Simulation summary

formula	symmetry	theory	remark	energy of mixing from NaCeS2 and LiCeS2 in the R-3m structure [meV/atom]
NaLi2Ce3S6	C2/m	AM05	doubtful: it includes the strain energy of another functional's geometry	9.132